DFT results

| crystal | space group | theory | result |
|---|---|---|---|
| tetragonal Ti₂Ni₂Pd | P4/mbm, No. 127 | r2SCAN | interband part of Im ε(ω) at a photon energy of 0.5 eV 78; interband part of Im ε(ω) at a photon energy of 0.75 eV 74; interband part of Im ε(ω) at a photon energy of 1 eV 50; interband part of Im ε(ω) at a photon energy of 1.25 eV 29; interband part of Im ε(ω) at a photon energy of 1.5 eV 21; interband part of Im ε(ω) at a photon energy of 2 eV 21 |
| hexagonal TlYSe₂ | P6₃/mmc, No. 194 | r2SCAN+rVV10 shifted to the HSE06 gap | calculated onset energy in excess of the band gap Eg 1.40 eV; threshold energy for direct absorption of 10 per micrometer 3.56 eV; absorption coefficient at 589 nm from direct transitions 0.00 per μm; ideal solar conversion efficiency of a 0.5 micron thick PV cell without phonon-assisted absorption 1.8 % |
| MnIrAl2 | I4/mmm | r2SCAN | interband part of Im ε(ω) at a photon energy of 0.5 eV 24; interband part of Im ε(ω) at a photon energy of 0.75 eV 29; interband part of Im ε(ω) at a photon energy of 1 eV 23; interband part of Im ε(ω) at a photon energy of 1.25 eV 20; interband part of Im ε(ω) at a photon energy of 1.5 eV 19; interband part of Im ε(ω) at a photon energy of 2 eV 20 |
| Rh2AuZn9 | P4/mmm | r2SCAN | L* value 81; CIE a* 2; CIELAB b* 5; CIELAB chroma C* 6 |
| La2GaSi2 | C2/m | r2SCAN | average QTAIM charge of La 1.37 e; average QTAIM charge of Ga -0.55 e; average QTAIM charge of Si -1.10 e |
| tetragonal ZnInAlTe₄ | I4̄, No. 82 | r2SCAN+rVV10 | electron effective mass 0.41 m_0 |
| Y6NiSi2S14 | P3 | r2SCAN | stiffness matrix element C11 127 GPa; stiffness matrix element C12 43.3 GPa; stiffness matrix element C13 58.8 GPa; stiffness matrix element C33 79.4 GPa; stiffness matrix element C44 43.7 GPa; stiffness matrix element C14 1.9 GPa |
| monoclinic C₁₂H₁₂Br₄O₂ | C2/c, No. 15 | HSE06 | calculated minimum direct energy gap 4.48 eV; calculated band-gap energy (incl. SOC) 4.36 eV |
| tetragonal Mn₂Co₄Ga₂C | I4/mmm, No. 139 | r2SCAN | average QTAIM charge of Mn 0.59 e; average QTAIM charge of Co -0.10 e; average QTAIM charge of Ga 0.22 e; average QTAIM charge of C -1.25 e |
| tetragonal ordered Hf₀.₅Zr₀.₅Co₂B₂ | P4/mmm, No. 123 | r2SCAN | stiffness matrix element C11 452 GPa; stiffness matrix element C12 174 GPa; stiffness matrix element C13 160 GPa; stiffness matrix element C33 387 GPa; stiffness matrix element C44 202 GPa; stiffness matrix element C66 236 GPa |
| Ba2ZnUO6 | Fm-3m | r2SCAN shifted to the HSE06 gap | long-wavelength refractive index 2.05; ε_inf 4.21; RI at 589 nm 2.10; νd 32; threshold energy for direct absorption of 1 per micrometer 4.53 eV; calculated onset energy in excess of the band gap Eg 0.91 eV |
| triclinic ScAlV₂O₆ | P1, No. 1 | r2SCAN+U shifted to the HSE06 gap | calculated onset energy in excess of the band gap Eg 0.03 eV; threshold energy for direct absorption of 10 per micrometer 2.83 eV; absorption coefficient at 589 nm from direct transitions 0.00 per μm; ideal solar conversion efficiency of a 0.5 micron thick PV cell without phonon-assisted absorption 9.7 % |